DFT results

Cu$_{3}$AgZn$_{2}$ [No. 12]
functional: DFT-r2SCAN
ε$_{2}$ at 0.5 eV excluding the intraband (Drude) term: 105
ε$_{2}$ at 0.75 eV excluding the intraband (Drude) term: 33
ε$_{2}$ at 1 eV excluding the intraband (Drude) term: 11
ε$_{2}$ at 1.25 eV excluding the intraband (Drude) term: 5.4
ε$_{2}$ at 1.5 eV excluding the intraband (Drude) term: 3.1
ε$_{2}$ at 2 eV excluding the intraband (Drude) term: 1.7

CrMn$_{2}$AlC [No. 123]
functional: DFT-r2SCAN
ε$_{2}$ at 0.5 eV excluding the intraband (Drude) term: 31
ε$_{2}$ at 0.75 eV excluding the intraband (Drude) term: 22
ε$_{2}$ at 1 eV excluding the intraband (Drude) term: 25
ε$_{2}$ at 1.25 eV excluding the intraband (Drude) term: 24
ε$_{2}$ at 1.5 eV excluding the intraband (Drude) term: 23
ε$_{2}$ at 2 eV excluding the intraband (Drude) term: 16

ScMgPd$_{4}$In$_{2}$ [No. 166]
functional: DFT-r2SCAN
ε$_{2}$ at 3 eV excluding the intraband (Drude) term: 10
ε$_{2}$ at 5 eV excluding the intraband (Drude) term: 7.5

Mg$_{2}$Pd$_{4}$CuSb [No. 166]
functional: DFT-r2SCAN
ε$_{2}$ at 3 eV excluding the intraband (Drude) term: 9.3
ε$_{2}$ at 5 eV excluding the intraband (Drude) term: 6.7

La$_{2}$PtSn$_{3}$ [No. 25]
functional: DFT-r2SCAN
ε$_{2}$ at 3 eV excluding the intraband (Drude) term: 13
ε$_{2}$ at 5 eV excluding the intraband (Drude) term: 8.7

Ba3Pd2Sb3 [Cmcm]
functional: r²SCAN+rVV10
ε$_{2}$ at 3 eV excluding the intraband (Drude) term: 8.4
ε$_{2}$ at 5 eV excluding the intraband (Drude) term: 6.7

HoNiSi$_{2}$ [No. 63]
functional: DFT-r2SCAN
ε$_{2}$ at 0.5 eV excluding the intraband (Drude) term: 43
ε$_{2}$ at 0.75 eV excluding the intraband (Drude) term: 23
ε$_{2}$ at 1 eV excluding the intraband (Drude) term: 17
ε$_{2}$ at 1.25 eV excluding the intraband (Drude) term: 15
ε$_{2}$ at 1.5 eV excluding the intraband (Drude) term: 17
ε$_{2}$ at 2 eV excluding the intraband (Drude) term: 18

Sc$_{5}$Mg$_{2}$Rh$_{2}$Ag [No. 127]
functional: DFT-r2SCAN
ε$_{2}$ at 0.5 eV excluding the intraband (Drude) term: 78
ε$_{2}$ at 0.75 eV excluding the intraband (Drude) term: 47
ε$_{2}$ at 1 eV excluding the intraband (Drude) term: 34
ε$_{2}$ at 1.25 eV excluding the intraband (Drude) term: 30
ε$_{2}$ at 1.5 eV excluding the intraband (Drude) term: 21
ε$_{2}$ at 2 eV excluding the intraband (Drude) term: 14

CaPtCuGa$_{2}$ [No. 119]
functional: DFT-r2SCAN
ε$_{2}$ at 3 eV excluding the intraband (Drude) term: 4.7
ε$_{2}$ at 5 eV excluding the intraband (Drude) term: 6.7

Zr$_{2}$AgAl$_{3}$ [No. 166]
functional: DFT-r2SCAN
ε$_{2}$ at 3 eV excluding the intraband (Drude) term: 15
ε$_{2}$ at 5 eV excluding the intraband (Drude) term: 11

Y$_{2}$FeRh$_{2}$Ir$_{2}$B$_{4}$ [No. 69]
functional: DFT-r2SCAN
ε$_{2}$ at 3 eV excluding the intraband (Drude) term: 13
ε$_{2}$ at 5 eV excluding the intraband (Drude) term: 8.3

Sc$_{4}$Ir$_{7}$Si$_{6}$ [No. 229]
functional: DFT-r2SCAN
ε$_{2}$ at 3 eV excluding the intraband (Drude) term: 21
ε$_{2}$ at 5 eV excluding the intraband (Drude) term: 11

HfTaFe2 [Fm-3m]
functional: DFT-r2SCAN
ε$_{2}$ at 3 eV excluding the intraband (Drude) term: 20
ε$_{2}$ at 5 eV excluding the intraband (Drude) term: 11

Ca$_{2}$CuGa$_{3}$Ge$_{4}$ [No. 115]
functional: DFT-r2SCAN
ε$_{2}$ at 3 eV excluding the intraband (Drude) term: 19
ε$_{2}$ at 5 eV excluding the intraband (Drude) term: 7.0

K2PaTe3O12 [R-3m]
functional: DFT-r2SCAN
ε$_{2}$ at 0.5 eV excluding the intraband (Drude) term: 0.00
ε$_{2}$ at 0.75 eV excluding the intraband (Drude) term: 0.00
ε$_{2}$ at 1 eV excluding the intraband (Drude) term: 0.00
ε$_{2}$ at 1.25 eV excluding the intraband (Drude) term: 0.01
ε$_{2}$ at 1.5 eV excluding the intraband (Drude) term: 0.06
ε$_{2}$ at 2 eV excluding the intraband (Drude) term: 0.24

GaV$_{2}$O$_{4}$ [No. 141]
functional: r²SCAN+U
ε$_{2}$ at 3 eV excluding the intraband (Drude) term: 0.83
ε$_{2}$ at 5 eV excluding the intraband (Drude) term: 1.5